We ran transition-state theory on r²SCAN+rVV10 on the etch step (*O)3SiF + H2O(g) → (*O)2SiF(OH) + *OH (H2O breaking the Si-O back bond) on amorphous SiO2 with a surface F coverage of 4.1 nm⁻² (Si site with initial bond lengths Si-F 1.56 Å and Si-O 1.61, 1.62, 1.64 Å, breaking the 1.62 Å bond, 1.45 nm² cell) (remark: this method missed its lab check on barriers; one patch of a glass that a learned potential made; one site of one small amorphous model; the surface is metastable, as it has a lower form) and found that its log10 of the rate of crossing the barrier in s⁻¹ (from the gas at 1 Torr, per free site, 25 °C) is -13.6, its log10 of the rate of crossing the barrier in s⁻¹ (from the gas at 1 Torr, per free site, 250 °C) is -7.0, its log10 of the rate of crossing the barrier in s⁻¹ (from the gas at 1 Torr, per free site, 600 °C) is -3.3, its log10 of the rate constant of crossing the barrier in s⁻¹ (from the adsorbed state, 25 °C) is -8.6, its log10 of the rate constant of crossing the barrier in s⁻¹ (from the adsorbed state, 250 °C) is -0.1 and its log10 of the rate constant of crossing the barrier in s⁻¹ (from the adsorbed state, 600 °C) is 4.3.
We ran transition-state theory on rev-vdW-DF2//r²SCAN+rVV10 on the reaction SiH4(g) + H* → SiH3* + H2(g) (exchange with a surface group; the molecule's Si atom gives one of its own H atoms to the leaving group, and takes the surface's) at a surface Si atom on H-covered 3C-SiC(001) 2×1 surface (1.52 nm² simulation cell) (remark: not checked against measurements) and found that its log10 of the rate of crossing the barrier in s⁻¹ (from the gas at 1 Torr, per free site, 1100 °C) is -1.8, its log10 of the rate of crossing the barrier in s⁻¹ (from the gas at 1 Torr, per free site, 1350 °C) is -0.5 and its log10 of the rate of crossing the barrier in s⁻¹ (from the gas at 1 Torr, per free site, 1600 °C) is 0.5.
We ran transition-state theory on HSE06-D3(BJ)//r²SCAN+rVV10 with a ωB97M-V cluster correction on the etch step (*Ge)GeH2F + H2O(g) → *GeH + GeH2F(OH)(g) (H2O breaking the last Ge-Ge back bond) on Ge(111) with a monolayer of H (one on each outermost Ge atom) (lateral cell size: 1.25 nm²) (remark: r2SCAN+rVV10 missed its lab check on barriers) and found that its log10 of the rate of crossing the barrier in s⁻¹ (from the gas at 1 Torr, per free site, 25 °C) is -21.3, its log10 of the rate of crossing the barrier in s⁻¹ (from the gas at 1 Torr, per free site, 250 °C) is -11.2, its log10 of the rate of crossing the barrier in s⁻¹ (from the gas at 1 Torr, per free site, 600 °C) is -5.8, its log10 of the rate constant of crossing the barrier in s⁻¹ (from the adsorbed state, 25 °C) is -15.5, its log10 of the rate constant of crossing the barrier in s⁻¹ (from the adsorbed state, 250 °C) is -3.6 and its log10 of the rate constant of crossing the barrier in s⁻¹ (from the adsorbed state, 600 °C) is 2.6.
When the ligand transfer F* + TiCl4 → Cl* + TiFCl3, which hands Cl to a top Al atom (originally bonded to 5 F) on a-AlF3 (in-plane supercell area: 1.39 nm2) is calculated with transition-state theory on rev-vdW-DF2//r²SCAN+rVV10 (remark: r2SCAN+rVV10 missed its lab check on barriers; a lower path may exist; one site of one small amorphous model; the barrier may be largely the molecule's release from another site; the products lie above the transition state), the log10 of the rate of crossing the barrier in s⁻¹ (from the gas at 1 Torr, per free site, 150 °C) is -0.5, the log10 of the rate of crossing the barrier in s⁻¹ (from the gas at 1 Torr, per free site, 250 °C) is -0.2, the log10 of the rate of crossing the barrier in s⁻¹ (from the gas at 1 Torr, per free site, 350 °C) is 0.0, the log10 of the rate constant of crossing the barrier in s⁻¹ (from the adsorbed state, 150 °C) is 3.8, the log10 of the rate constant of crossing the barrier in s⁻¹ (from the adsorbed state, 250 °C) is 5.4 and the log10 of the rate constant of crossing the barrier in s⁻¹ (from the adsorbed state, 350 °C) is 6.5.
We ran transition-state theory on HSE06-D3(BJ)//r²SCAN+rVV10 with a CCSD(T) cluster correction on the etch step Cl2(g) → Cl (on the site's neighbour Si) + Cl (on the site's own Si), with the surface's Si-Si parted (the first reaction of Cl2 near the Si-Si back bond of (*Si)(*SiH)2SiH) on Si(110), with one H on each top Si atom (1.25 nm² cell) (remark: r2SCAN+rVV10 missed its lab check on barriers; another bond may react more easily) and found that its log10 of the rate of crossing the barrier in s⁻¹ (from the gas at 1 Torr, per free site, 25 °C) is -13.5, its log10 of the rate of crossing the barrier in s⁻¹ (from the gas at 1 Torr, per free site, 250 °C) is -6.5, its log10 of the rate of crossing the barrier in s⁻¹ (from the gas at 1 Torr, per free site, 600 °C) is -2.6, its log10 of the rate constant of crossing the barrier in s⁻¹ (from the adsorbed state, 25 °C) is -5.8 and its log10 of the rate constant of crossing the barrier in s⁻¹ (from the adsorbed state, 250 °C) is 2.0.
When the reaction PH3(g) → PH2* + H* (dissociative adsorption) at the two atoms of one dimer (bare As and bare As) on clean (001) surface of InAs in the β2(2×4) structure (first-layer dimer, supercell area 2.96 nm²) is calculated with transition-state theory on RPBE//r²SCAN+rVV10 (remark: r2SCAN+rVV10 missed its lab check on barriers), the log10 of the rate of crossing the barrier in s⁻¹ (from the gas at 1 Torr, per free site, 400 °C) is -6.2, the log10 of the rate of crossing the barrier in s⁻¹ (from the gas at 1 Torr, per free site, 550 °C) is -4.4 and the log10 of the rate of crossing the barrier in s⁻¹ (from the gas at 1 Torr, per free site, 700 °C) is -3.1.
We ran transition-state theory on HSE06-D3(BJ)//r²SCAN+rVV10 on the etch step (*N)3Si(OH) + H2O(g) → (*N)2Si(OH)2 + *NH (H2O breaking the Si-N back bond, with a neighbouring group of the surface as the proton's relay) on amorphous Si3N4 with 4.3 NH2 and 4.3 NH per nm² (at the Si that starts bonded to O at 1.65, N at 1.73, N at 1.78 and N at 1.79 Å, whose 1.73 Å bond breaks, 1.16 nm² cell) (remark: r2SCAN+rVV10 missed its lab check on barriers; a lower path may exist; its edge-sharing tetrahedra may be unusually reactive; one patch of a glass that a learned potential made; one site of one small amorphous model; the surface is metastable, as it has a lower form) and found that its log10 of the rate of crossing the barrier in s⁻¹ (from the gas at 1 Torr, per free site, 250 °C) is -12.7, its log10 of the rate of crossing the barrier in s⁻¹ (from the gas at 1 Torr, per free site, 600 °C) is -7.4, its log10 of the rate constant of crossing the barrier in s⁻¹ (from the adsorbed state, 25 °C) is -23.6, its log10 of the rate constant of crossing the barrier in s⁻¹ (from the adsorbed state, 250 °C) is -8.4 and its log10 of the rate constant of crossing the barrier in s⁻¹ (from the adsorbed state, 600 °C) is -0.4.
We ran transition-state theory on ωB97M-V//r²SCAN+rVV10 on the reaction O-H* + InMe3 → O-InMe2* + CH4 (first ligand exchange) on hydroxyl-terminated hexagonal La2O3(0001) with a surface OH density of 10.0 nm⁻² (1.20 nm² simulation cell) (remark: r2SCAN+rVV10 missed its lab check on barriers) and found that its log10 of the rate of crossing the barrier in s⁻¹ (from the gas at 1 Torr, per free site, 400 °C) is 4.3, its log10 of the rate constant of crossing the barrier in s⁻¹ (from the adsorbed state, 100 °C) is 1.6, its log10 of the rate constant of crossing the barrier in s⁻¹ (from the adsorbed state, 200 °C) is 3.8, its log10 of the rate constant of crossing the barrier in s⁻¹ (from the adsorbed state, 300 °C) is 5.3 and its log10 of the rate constant of crossing the barrier in s⁻¹ (from the adsorbed state, 400 °C) is 6.3.
We ran transition-state theory on r²SCAN+rVV10 on the reaction Sb(CH3)3(g) → Sb(CH3)2* + CH3* (dissociative adsorption; Sb(CH3)2 goes to the As atom and CH3 to the Al atom) at two bonded surface atoms (bare Al and bare As) on clean (110) surface of AlAs (computational cell spanning 1.36 nm^2) (remark: this method missed its lab check on barriers; a higher saddle may lie on the way) and found that its log10 of the rate of crossing the barrier in s⁻¹ (from the gas at 1 Torr, per free site, 400 °C) is -1.6, its log10 of the rate of crossing the barrier in s⁻¹ (from the gas at 1 Torr, per free site, 550 °C) is -1.1, its log10 of the rate of crossing the barrier in s⁻¹ (from the gas at 1 Torr, per free site, 700 °C) is -0.6, its log10 of the rate constant of crossing the barrier in s⁻¹ (from the adsorbed state, 400 °C) is 1.7, its log10 of the rate constant of crossing the barrier in s⁻¹ (from the adsorbed state, 550 °C) is 3.8 and its log10 of the rate constant of crossing the barrier in s⁻¹ (from the adsorbed state, 700 °C) is 5.2.
We ran transition-state theory on HSE06-D3(BJ)//r²SCAN+rVV10 on the reaction AsH3(g) → AsH2* + H* (dissociative adsorption; AsH2 goes to the In atom and H to the Sb atom) at two bonded surface atoms (bare In and bare Sb) on bare InSb(110) surface (1.80 nm² simulation cell) (remark: r2SCAN+rVV10 missed its lab check on barriers) and found that its log10 of the rate of crossing the barrier in s⁻¹ (from the gas at 1 Torr, per free site, 300 °C) is -2.2, its log10 of the rate of crossing the barrier in s⁻¹ (from the gas at 1 Torr, per free site, 400 °C) is -1.4, its log10 of the rate of crossing the barrier in s⁻¹ (from the gas at 1 Torr, per free site, 500 °C) is -0.8, its log10 of the rate constant of crossing the barrier in s⁻¹ (from the adsorbed state, 300 °C) is 1.5, its log10 of the rate constant of crossing the barrier in s⁻¹ (from the adsorbed state, 400 °C) is 3.1 and its log10 of the rate constant of crossing the barrier in s⁻¹ (from the adsorbed state, 500 °C) is 4.3.
When the etch step CH3Cl(g) → CH3 (on 1 P) + Cl (on 1 In) (CH3Cl breaking its C-Cl bond) on bare (110) facet of InP (in-plane supercell area: 1.47 nm2) is calculated with transition-state theory on RPBE//r²SCAN+rVV10 (remark: not checked against measurements), the log10 of the rate of crossing the barrier in s⁻¹ (from the gas at 1 Torr, per free site, 25 °C) is -10.7, the log10 of the rate of crossing the barrier in s⁻¹ (from the gas at 1 Torr, per free site, 250 °C) is -5.3 and the log10 of the rate of crossing the barrier in s⁻¹ (from the gas at 1 Torr, per free site, 600 °C) is -2.2.
We ran transition-state theory on RPBE//r²SCAN+rVV10 on the reaction O-H* + SiHCl3 → O-SiHCl2* + HCl (first ligand exchange) on a-InGaZnO4 (6.9 OH/nm²) (computational cell spanning 1.16 nm^2) (remark: r2SCAN+rVV10 missed its lab check on barriers; a higher saddle may lie on the way; one patch of a glass that a learned potential made) and found that its log10 of the rate of crossing the barrier in s⁻¹ (from the gas at 1 Torr, per free site, 200 °C) is -4.4, its log10 of the rate of crossing the barrier in s⁻¹ (from the gas at 1 Torr, per free site, 300 °C) is -3.5 and its log10 of the rate of crossing the barrier in s⁻¹ (from the gas at 1 Torr, per free site, 400 °C) is -2.8.